First-principles data

Crystal  Symmetry  Functional  Remark  Energy of mixing ΔE<sub>mix</sub> (reference states: NbMo<sub>2</sub>Se<sub>6</sub> and NbW<sub>2</sub>Se<sub>6</sub>, both in space group Cm) [meV per atom]
WMoNbSe<sub>6</sub>  Cm  PET-OMAD-S (machine-learned potential)  doubtful: it includes the strain energy of another functional's geometry  0.187